Computed values

The band of the Si-O stretch of OH bonded to Si (mixed with the motion of the slab's own bonds; one mode per cell) at the reacting site after the step O-H* + Hf(OMe)4 → O-Hf(OMe)3* + MeOH on hydroxylated (101) face of α-cristobalite SiO2 with 4.9 OH nm⁻² present as single silanols (slab model with a cell area of 1.6 nm²) was studied in r2SCAN+rVV10 (remark: such values missed their lab check in r2SCAN+rVV10; the product may have lower forms), where its ν̃_harm equals 958 cm^-1 and its harmonic freq. (deuterated, H → D) equals 958 cm^-1.
The band of the antisymmetric Si-H stretch of SiH2 bonded to Cl and Ge (one mode per cell) at the reacting site after the step SiH2Cl2(g) → SiH2Cl* + Cl* (at the two atoms of one dimer (bare Si and bare Ge)) on otherwise H-covered Si(001)-2×1 (2.4 nm² cell) was studied in r2SCAN+rVV10 (remark: the product may have lower forms), where its ν̃_harm equals 2211 cm^-1, its band position with Morse anharmonic correction equals 2132 cm^-1 and its harmonic freq. (deuterated, H → D) equals 1599 cm^-1.